Formula	Space group	System	Theory	Remark	Computed VBM–CBM gap [eV]	measured
CaRhO6Br	#149	-	HSE06 hybrid DFT	-	2.6	-
Sn3Bi2Se3Te3	#12	(010)-plane biaxial strain: +3%	HSE06 hybrid DFT	-	0.0	-
Ru13Ir3	#123	at the lattice parameters of Fe13Ir3	HSE06 hybrid DFT	-	0.0	-
VSn4S8Se2	#156	-	DFT-LDA	-	0.0	-
CH4N2S	#14	-	HISS	-	6.1	-
Ti2FeIr2PdAl2	#115	-	HSE06 hybrid DFT	-	0.0	-
CH3Cl3Sn	Pnma	at 6 GPa	r2SCAN+D3(BJ)	-	4.0	-
S	Pnnm	+3% biaxial strain in the (001) plane	r2SCANh	-	3.1	unstrained S (Fddd): band gap = 2.65 eV (298 K)
M-Nb2O5	#139	uniaxial strain ε = +2% along [110]	HSE06 hybrid DFT	-	3.3	unstrained Nb2O5 (amorphous): band gap = 3.4 eV
C14H14Cl2N2OHg	#2	-	DFT-LDA	-	2.0	-
CsKMgPb	#38	-	r2SCAN meta-GGA	doubtful: the gap is so narrow that the bands may be crossed or inverted	0.1	-
C14H20CuF12N2O2	#13	at 1.5 GPa	DD-RSH-CAM	-	9.3	-
stannite Cu2ZnGeS4	#121	uniaxial strain ε = +3% along [001]	DFT-LDA	-	0.4	unstrained Cu2ZnGeS4 (stannite, I-42m): band gap = 2.25 eV (300 K, direct)
Nb2NiSb	P21/m	on the lattice of Nb2NiAs	HISS	-	0.0	-
chalcopyrite CuBSe2	#122	at 12 GPa	HSE06 hybrid DFT	-	2.1	-
CoNi4Cu3	#65	-	HISS	-	0.0	-